According to HSE06 hybrid DFT, NbSi4C5 (P3m1) has a near-Fermi-level density of states (DOS, window half-width ≈ 0.4 eV) of 0.176 states/eV per atom. At the HSE12s+SOC level, CaPtAuAl2 (Fmm2) shows a near-Fermi-level density of states (DOS, window half-width ≈ 0.4 eV) of 0.407 states/eV per atom. At the HSE06 hybrid DFT level, Ca4Ir2Rh2AlGa (C2) shows a near-Fermi-level density of states (DOS, window half-width ≈ 0.4 eV) of 0.323 states/eV per atom and a formation energy referenced to the Imm2 phases of Ca2IrRhGa and Ca2IrRhAl of 0.401 meV per atom. At the r2SCAN meta-GGA level, V_{Ta}^× in TaRu3 (P6_3/mmc) (24 atoms/cell) shows a near-Fermi-level density of states (DOS, window half-width ≈ 0.4 eV) of 1.088 states/eV per atom.